DFT results

| compound | system | method | remark | length of the breaking Ni-Cl bond in the transition state [angstrom] | ν‡ (magnitude of the imaginary frequency, fixed slab) [cm⁻¹] | transition-state net Bader charge of the adsorbate [e] | ZPE correction to the forward barrier [eV] |
|---|---|---|---|---|---|---|---|
| the reaction NiCl* → Ni* + Cl* on Al/Ni-terminated NiAl(110) precovered with 7.5 Al(CH3) per nm² | 0.94 nm² cell | rev-vdW-DF2 | the barrier may be too high, as the path starts above the reactants' lowest state; the layer rearranges into a higher form than its reference, and a lower one may exist; a reactant or product has no intact minimum | 3.26 | 43 | -2.15 | -0.01 |